{"formula": "orthorhombic Nb2 Pd3 Se8", "sg": "Pbam", "xc": "r2SCAN meta-GGA", "electron effective mass [m_e]": 0.65}
{"formula": "orthorhombic Ba2 Cd1 Se3", "sg": "Pnma", "xc": "r²SCAN+rVV10", "electron effective mass [m_e]": 0.28}
{"formula": "orthorhombic Ag1 Rb1 Te3 U1", "sg": "Cmcm", "xc": "r²SCAN+rVV10", "electron effective mass [m_e]": 2.40}
{"formula": "monoclinic At1 Bi1 Na2 O6", "sg": "P21/c", "xc": "r2SCAN meta-GGA", "electron effective mass [m_e]": 0.46}
{"formula": "orthorhombic C11H12Cl2N2S2", "sg": "Fdd2", "xc": "r²SCAN+rVV10", "electron effective mass [m_e]": 9.70}
{"formula": "monoclinic Nb1 Rh2 Sn2 Ta1", "sg": "Pm", "xc": "r2SCAN meta-GGA", "electron effective mass [m_e]": 0.31}
{"formula": "monoclinic Ag3 In2 O12 P3", "sg": "C2/c", "xc": "r2SCAN meta-GGA", "electron effective mass [m_e]": 0.41}
{"formula": "triclinic C7H12N2O3", "sg": "P-1", "xc": "r²SCAN+rVV10", "electron effective mass [m_e]": 5.90}
{"formula": "monoclinic Al1 Na1 P3 Sr2", "sg": "C2/m", "xc": "r2SCAN meta-GGA", "electron effective mass [m_e]": 0.55}
{"formula": "HgCdNiF6", "sg": "P-31c", "xc": "r²SCAN+U", "electron effective mass [m_e]": 0.49}
{"formula": "monoclinic As1 Cd1 H1 Rb2", "sg": "P21/m", "xc": "r²SCAN+rVV10", "electron effective mass [m_e]": 0.36}
{"formula": "tetragonal Br5 Cl1 Cs2 Ru1", "sg": "I4mm", "xc": "r²SCAN+rVV10", "electron effective mass [m_e]": 21.00}
{"formula": "orthorhombic S1 Se1 Si1", "sg": "Cmmm", "xc": "r²SCAN+rVV10", "electron effective mass [m_e]": 0.34}
{"formula": "triclinic C6H7ClN2O2", "sg": "P-1", "xc": "r²SCAN+rVV10", "electron effective mass [m_e]": 3.90}
{"formula": "monoclinic B3 O6 Sb1", "sg": "C2", "xc": "r2SCAN meta-GGA", "electron effective mass [m_e]": 0.91}
{"formula": "tetragonal K1 Pm1 Te4", "sg": "P4/nbm", "xc": "r²SCAN+rVV10", "electron effective mass [m_e]": 0.54}
{"formula": "monoclinic C6H16I2N2Pd", "sg": "C2/c", "xc": "r²SCAN+rVV10", "electron effective mass [m_e]": 1.40}
{"formula": "KSF5", "sg": "Pnma", "xc": "r2SCAN meta-GGA", "electron effective mass [m_e]": 1.40}
{"formula": "monoclinic Cl5 Cs6 F1", "sg": "C2/m", "xc": "r²SCAN+rVV10", "electron effective mass [m_e]": 0.42}
{"formula": "monoclinic Bi1 Na3 Te6 Tm2", "sg": "C2/m", "xc": "r²SCAN+rVV10", "electron effective mass [m_e]": 0.84}
{"formula": "MgMoO4", "sg": "I41/amd", "xc": "r2SCAN meta-GGA", "electron effective mass [m_e]": 1.80}
{"formula": "monoclinic Na3 Sc2 Se6 Y1", "sg": "C2/m", "xc": "r2SCAN meta-GGA", "electron effective mass [m_e]": 0.71}
{"formula": "cubic Ca4 P2 Te1", "sg": "Fd-3m", "xc": "r²SCAN+rVV10", "electron effective mass [m_e]": 0.68}
{"formula": "monoclinic As1 F6 Fe1 K1", "sg": "C2", "xc": "r²SCAN+U", "electron effective mass [m_e]": 2.20}